Computed values

formula, symmetry, system, functional, result
LaZnTl, P63/mmc, -, r²SCAN, total magnetic moment per atom 0.00 μB per atom
CaAg2(CO3)2, P-1, -, the Bethe-Salpeter equation for an X-ray absorption spectrum (on r2SCAN's bands), X-ray absorption cross section at the first maximum of the carbon K edge from the Bethe–Salpeter equation 8.50 Mb
orthorhombic Ba1 F1 Se1, Cmce, -, r²SCAN, total magnetic moment per atom 0.00 μB per atom
monoclinic Ba1 Bi1 Sb1, P2_1/m, "wavelength: 1550, thickness: 10", r²SCAN, solar-weighted absorptance of a planar surface 55 %; visible light transmittance of a film 10 nm thick 26 %; photon-energy span of the hyperbolic band 0.00 eV; polarization contrast in reflectance at 1550 nm 12 points